First-principles data

Q: What does DFT-r2SCAN give for SnGeSi3 (space group C2/m)?
A: The ΔEf is 0.08 eV atom⁻¹.

Q: What does PET-OMAD-S (machine-learned potential) give for ordered Y2S0.5Se2.5 (space group C2/m, #12)?
A: The ΔEf is -1.88 eV atom⁻¹.

Task: estimate the SevenNet-l3i5 (machine-learned potential) result for PdCu6Ge (space group P-6m2, #187).
Answer: ΔEf -0.04 eV atom⁻¹

Q: What does DFT (LDA) give for Ag3Cu2NiBi2 (space group R3m, #160)?
A: The ΔEf is 0.26 eV atom⁻¹.

Task: estimate the AM05 result for Cs2CuIrCl6 (space group Fm-3m, #225) (remark: doubtful: it includes the strain energy of another functional's geometry).
Answer: ΔEf -0.97 eV atom⁻¹

Task: estimate the optB88-vdW result for Ca2Li5Al2 (space group P4/mmm) (remark: doubtful: it includes the strain energy of another functional's geometry).
Answer: ΔEf -0.05 eV atom⁻¹

Task: estimate the DFT-HSE06 result for ZrCu4Zn (space group F-43m).
Answer: ΔEf -0.14 eV atom⁻¹

Q: What does SevenNet-l3i5 (machine-learned potential) give for K3MgZn2As3O12 (space group C2, #5)?
A: The ΔEf is -1.67 eV atom⁻¹.

Task: estimate the DFT-HSE06 result for Au5Cd (space group P-62m, #189) (remark: doubtful: it includes the strain energy of another functional's geometry).
Answer: ΔEf -0.09 eV atom⁻¹

Task: estimate the DFT-PBEsol result for Rb2SiH5F (space group I4mm, #107).
Answer: ΔEf -0.72 eV atom⁻¹

Task: estimate the SevenNet-0 (machine-learned potential) result for CoAl7 (space group Fm-3m, #225).
Answer: ΔEf -0.08 eV atom⁻¹

Task: estimate the DFT (LDA) result for RbBrI6 (space group R-3m, #166).
Answer: ΔEf -0.82 eV atom⁻¹

Q: What does SOGGA give for AgNCO (space group Cm, #8) (remark: doubtful: it includes the strain energy of another functional's geometry)?
A: The ΔEf is 0.40 eV atom⁻¹.

Q: What does DFT-PBEsol give for Ti4IrAl5 (space group P4/mmm, #123)?
A: The ΔEf is -0.51 eV atom⁻¹.

Q: What does DFT-PBEsol give for In3Ga5P5As3 (space group Pmm2, #25)?
A: The ΔEf is -0.28 eV atom⁻¹.

Task: estimate the MACE-MPA-0 (machine-learned potential) result for Mg2Co10As3P (space group C2, #5).
Answer: ΔEf -0.17 eV atom⁻¹

Task: estimate the r2SCAN+D3(BJ) result for C6H4S4 (space group P2_1/c, #14).
Answer: ΔEf 0.12 eV atom⁻¹

Q: What does PET-OMat-S (machine-learned potential) give for Fe2Co2Al3Si (space group P4mm, #99)?
A: The ΔEf is -0.51 eV atom⁻¹.

Task: estimate the AM05 result for Lu4CGa2 (space group I4/mmm) (remark: doubtful: it includes the strain energy of another functional's geometry).
Answer: ΔEf -0.43 eV atom⁻¹

Task: estimate the DFT-r2SCAN result for LiVTe2 (space group P-3m1, #164).
Answer: ΔEf -0.48 eV atom⁻¹

Q: What does DFT-r2SCAN give for Ba2Au3Pb4As (space group P-4m2, #115)?
A: The ΔEf is -0.52 eV atom⁻¹.

Q: What does PET-OMAD-S (machine-learned potential) give for TaMo2Si2C5 (space group P3m1)?
A: The ΔEf is 0.17 eV atom⁻¹.

Task: estimate the RPA@r2SCAN result for ScPb2TaO6 (space group I4/m, #87).
Answer: ΔEf -2.59 eV atom⁻¹

Q: What does WC give for Sr2Zn3Ga4Sn (space group P-4m2, #115) (remark: doubtful: it includes the strain energy of another functional's geometry)?
A: The ΔEf is -0.39 eV atom⁻¹.

Task: estimate the PBEsol+D3(BJ) result for BeZn4Se5 (space group I-4, #82).
Answer: ΔEf -0.63 eV atom⁻¹

Q: What does DFT-HSE06 give for Zr2ZnO (space group Cmcm, #63)?
A: The ΔEf is -1.40 eV atom⁻¹.

Task: estimate the MS0 result for Ca3SnGe5P6 (space group Cm, #8) (remark: doubtful: it includes the strain energy of another functional's geometry).
Answer: ΔEf -0.43 eV atom⁻¹

Q: What does DFT-r2SCAN give for LuMn2Al5 (space group I4/mmm, #139)?
A: The ΔEf is -0.37 eV atom⁻¹.

Task: estimate the DFT-PBEsol result for Cs3KPd2H4 (space group Amm2, #38).
Answer: ΔEf -0.23 eV atom⁻¹

Q: What does optB86b-vdW give for Mo2IrCo2Pt3 (space group Pmm2, #25) (remark: doubtful: it includes the strain energy of another functional's geometry)?
A: The ΔEf is -0.15 eV atom⁻¹.

Task: estimate the DFT-r2SCAN result for Cu2ZnGeS2Te2 (space group C2).
Answer: ΔEf -0.37 eV atom⁻¹

Task: estimate the r2SCAN+SOC result for β-ZrSi (space group Cmcm, #63) (remark: doubtful: it includes the strain energy of another functional's geometry).
Answer: ΔEf -0.99 eV atom⁻¹
In the lab, ZrSi (phase not stated) shows a formation enthalpy of -148 kJ/mol.